Computed values

HCOOH* → CHOH* + O* on Ru(0001) with 3.1 Me-amd per nm², 1.59 nm² cell, Me-amd: N,N'-dimethylacetamidinate by RPBE//rev-vdW-DF2 => ETS relative to the gas-phase reactant 1.86 eV